Within RPBE, a (0001)-oriented epsilon-indium sulfide surface (t$_{film}$ = 11.7 Å) (remark: doubtful: it includes the strain energy of another functional's geometry) is found to have a surface energy of 0.00 J/m2.

Within WC, ordered PtGe$_{0.5}$Si$_{0.5}$ [No. 26] is found to have a density of states within about 0.2 eV of the Fermi level of 0.231 states/eV per atom.

Within PET-OMat-S (machine-learned potential), a (010)-oriented Co2Si-type dinickel germanide surface (t$_{film}$ = 5.8 Å) is found to have a surface energy of 1.56 J/m2.

Within PBE+D3(BJ), an atomically thin sheet of claudetite (arsenic trioxide) (1 ML) is found to have a cleavage energy of 0.30 J/m2.